DFT results

SevenNet-l3i5 (machine-learned potential) predicts that Li2F3 [R-3c, #167] has a formation energy from the elements of -2.30 eV per atom.
PBE gives Ba3SeTe2 [P3m1, #156] (P3m1 chemical order, 12% hetero-pairs) (remark: doubtful: it includes the strain energy of another functional's geometry) a formation energy from the elements of -1.81 eV per atom.
SevenNet-l3i5 (machine-learned potential) predicts that BaPt2Te3 [P4_12_12, #92] has a formation energy from the elements of -0.79 eV per atom.
PBE gives Fe2Co3Ag3 [Pmmm, #47] a formation energy from the elements of 0.35 eV per atom.